{"compound": "CsBaCaH3S", "space_group": "I4mm, #107", "method": "r2SCAN", "B0 [GPa]": 20}